DFT (r2SCAN) gives HB3O5 (P21/c) a magnetic moment per atom of 0.0 μB/atom. r2SCAN+rVV10 predicts that LuAgTe2 (P21/m) has an enthalpy of formation of -1.0 eV atom⁻¹. r2SCAN+rVV10 gives tetragonal CdInAlSe4 (I-4) a density of 4.95 g/cc, a signed distance to the hull of all other phases (positive above) of 0 meV atom⁻¹ and a cohesive energy of 3.48 eV atom⁻¹. DFT (r2SCAN) predicts that monoclinic LiBaI3 (P2_1/m) has an enthalpy of formation of -1.8 eV atom⁻¹. hybrid DFT (HSE06) gives orthorhombic Y2SeS2 (Pnma) a calculated VBM–CBM gap of 1.3 eV. DFT (r2SCAN) gives tetragonal Mo2CrB2H (P4/mbm) a shear modulus G of 177 GPa and a tensile modulus of 439 GPa. DFT (r2SCAN) gives monoclinic BaCa3B16O28 (Pm) a magnetic moment per atom of 0.0 μB/atom. r2SCAN+rVV10 gives tetragonal K2PdF4 (P4/mmm) a V/N of 18 Å³ per atom. DFT-PBE gives tetragonal Mo3P (I-42m) an enthalpy of formation of -0.4 eV atom⁻¹. r2SCAN+rVV10 predicts that orthorhombic RhOCl (Pmmn) has a V/N of 16 Å³ per atom. DFT (r2SCAN) gives tetragonal Li3MnH5 (P4/mbm) a V/N of 8 Å³ per atom. DFT (r2SCAN) predicts that AcScO3 (Pnma) has a V/N of 14 Å³ per atom. HSEsol gives InAl3Se5 (R32) an enthalpy of formation of -0.9 eV atom⁻¹. DFT (r2SCAN) predicts that rhombohedral Li8Fe3Pd9 (R-3m) has a density of 7.20 g/cc, a signed distance to the hull of all other phases (positive above) of 36 meV atom⁻¹, a cohesive energy of 3.49 eV atom⁻¹ and a D(EF) of 0.39 per eV per atom. r2SCAN+rVV10 predicts that SrInGaAs2 (P-3m1) has an enthalpy of formation of -0.8 eV atom⁻¹. r2SCAN+D3 gives triclinic (N2S3)(AsF6)2 (P1) a magnetic moment per atom of 0.0 μB/atom.